When the MgTe<sub>3</sub>Zn<sub>2</sub> (1 1 0) surface (space group Cmc2<sub>1</sub>, #36) (film thickness 12.8 Å) is calculated with DFT (r2SCAN), the calculated band gap is 2.6 eV.
We ran DFT-PBEsol on a (010) thin film of O<sub>6</sub>SrTa<sub>2</sub> (roughly 8 angstroms thick, using the ordered phase's crystallographic axes, outermost tantalum atoms replaced by vanadium) and found that its mean distance to the nearest neighbour is 1.861 Å, its height between the outermost atoms is 5.940 Å and its distance from a replaced site to the nearest atom of the rest of the film is 1.633 Å.
We ran DFT-PBEsol on an Y substitutional on Ba in Ba<sub>4</sub>Ca<sub>5</sub> (space group I4/mmm, #139) (sublattice concentration 1/12) and found that its density of states within about 0.4 eV of the Fermi level is 1.556 states/eV per atom.
We ran mBEEF on the neutral Fr vacancy in Au<sub>3</sub>FrRb<sub>2</sub> (space group P4/mmm, #123) (24-site supercell, all Δμ = 0 relative to the elemental phases) (remark: doubtful: it includes the strain energy of another functional's geometry) and found that its formation energy is 2.9 eV.
When PdAu4Al (space group Amm2) is calculated with DFT (LDA), the density of states within about 0.2 eV of the Fermi level is 0.339 states/eV per atom.
We ran DFT (r2SCAN) on a Cu substitutional on Cd in CdMg<sub>2</sub>Te<sub>4</sub>Zn (space group Amm2, #38) (sublattice concentration 1/4) and found that its lattice constant a is 4.470 Å, its lattice constant b is 8.976 Å, its lattice constant c is 12.83 Å, its mean distance from the doped site to its 4 nearest neighbours is 2.600 Å and its change in volume per atom is -1.962 %.
When a N substitutional on O (site 6 of 7) in O<sub>7</sub>PbZr<sub>3</sub> (space group P2<sub>1</sub>/m, #11) (sublattice concentration 1/28) is calculated with DFT (LDA) (remark: doubtful: the moment doesn't fit the electron count, so bands are partly filled on this k-mesh), the calculated widest gap near the Fermi level is 2.889 eV and the calculated gap between filled and empty levels is 0.000 eV.
We ran WC on Sn substituting for P in CuAl3P2Se2 (space group P-4m2) (1 in 8) (remark: doubtful: it includes the strain energy of another functional's geometry) and found that its substitution energy is 2.6 eV.